Simulation summary

| Formula | Theory | Work of adhesion W_adh for rigid separation [J m-2] | Monolayer–substrate separation [angstrom] | Work function Φ of the contact [eV] | Vacuum level shift on adding the 2D layer [eV] |
|---|---|---|---|---|---|
| single-layer MoSi2N4 supported on Nb2CS2 | r2SCAN+rVV10 | 0.330 | 3.26 | 5.772 | -0.365 |
| single-layer HfSe2 supported on TaS2 | r2SCAN+rVV10 | 0.267 | 3.328 | 6.121 | -0.245 |